Simulation summary

With rev-vdW-DF2, we obtain for an antiparallel PtS2 homobilayer switching from AbC AcB to AbC BaC stacking by interlayer sliding (vertical pressure Pz = 2 GPa, site labels in bottom-up order, uppercase anions) (remark: not checked against measurements) a lattice constant (fixed at the lone layer's) of 3.547 Å, a change in the electrostatic potential step (vacuum above minus below) of -274.0 mV, a switchable 2D polarization (half the magnitude of the change in the vertical dipole per area) of 1.213 pC/m, a 2D elastic constant C11 of one layer of 86.3 N/m and a 2D elastic constant C12 of one layer of 23.8 N/m.
With CCSD(T)//ωB97X-D3(BJ), we obtain for gaseous IMe (name: 1,3-dimethylimidazol-2-ylidene) a vertical ionization energy of 8.19 eV and an adiabatic ionization energy of 7.80 eV.
Calculations on the extrinsic stacking fault on (111) in AlAs (space group F-43m) (repeated every 52 Å) with TASK on r2SCAN geometries (remark: not checked against measurements; a shift away from the gap comes only from the repetition) yield a theoretical band gap narrowing of -0.014 eV, a valence band edge relative to the perfect crystal's of 0.020 eV and a conduction band edge relative to the perfect crystal's of 0.034 eV.
Calculations on dissociative electron capture by gaseous TiF2 to give TiF + F⁻ with PBE0-D3(BJ)//ωB97X-D3(BJ) (remark: not checked against measurements) yield a thermochemical threshold energy at 0 K of 3.04 eV.